Compound, Functional, Valence offset (film less substrate) [eV], Conduction offset (film less substrate) [eV]
tetragonal ZrO₂(100) covered by cubic Mg₂Ge(110), r²SCAN+rVV10 with HSE06 band edges, 4.67, -0.597
cubic ZnSe(110) covered by tetragonal MgSiAs₂(101), r²SCAN+rVV10 with HSE06 band edges, 1.01, 0.427
orthorhombic GeAsSe(001) covered by B1 NaI(100), r²SCAN+rVV10 with HSE06 band edges, -0.0377, 2.15
trigonal CaMg₂As₂(10-11) covered by rock-salt MgO(100), r²SCAN+rVV10 with HSE06 band edges, -3.16, 1.69
tetragonal Ag₄SiO₄(101) covered by orthorhombic GeSe(100), r²SCAN+rVV10 with HSE06 band edges, 1.00, 0.538
P63mc BeO(10-10) on Pnma GeSe(100), r²SCAN+rVV10 with HSE06 band edges, -3.38, 4.88
cubic PbS(100) covered by rock-salt MgO(100), r²SCAN+rVV10 with HSE06 band edges, -1.81, 4.44
Fm-3m BaSe(100) on I4/mmm Ca4Sb2O(001), r²SCAN+rVV10 with HSE06 band edges, -1.64, -0.340
"cubic NaBr(100) covered by cubic CsF(100), coincidence cell 2", r²SCAN+rVV10 with HSE06 band edges, -0.592, 1.42
cubic CsF(110) covered by monoclinic Cu₂GeS₃(010), r²SCAN+rVV10 with HSE06 band edges, 3.19, -2.93
cubic Cs₂SnCl₆(100) covered by cubic NaF(100), r²SCAN+rVV10 with HSE06 band edges, -1.63, 3.29
cubic InP(110) covered by cubic CdSe(110), r²SCAN+rVV10 with HSE06 band edges, -0.436, -0.428